Calculated properties

We ran HSE06 on r2SCAN geometries on an O atom (bonded to 1 In, 1 Ga and 2 Zn; 2.81 Å from the defect) at an O vacancy (charge +2; the missing O was bonded to 1 In and 2 Ga; nearest metals Ga at 2.4 Å, Zn at 2.7 Å, Ga at 2.7 Å, In at 2.8 Å and Zn at 2.8 Å) in non-crystalline InGaZnO4 formed by cooling at 3 kelvin per picosecond (remark: such values missed their lab check; a learned potential made the glass) and found that its ¹⁷O quadrupolar coupling constant C_Q is -2.97 MHz.